DFT results

* BeMg$_3$Te$_4$ [#215]: PBEsol+U+D3(BJ)-ATM mean electronic relative permittivity 6.172, long-wavelength refractive index (mean over directions) 2.484, birefringence (extraordinary less ordinary index) 0.000
* Ca2AgAuO4 [C2/m]: DFT (PBEsol) (remark: doubtful) mean electronic relative permittivity 8.361, long-wavelength refractive index (mean over directions) 2.892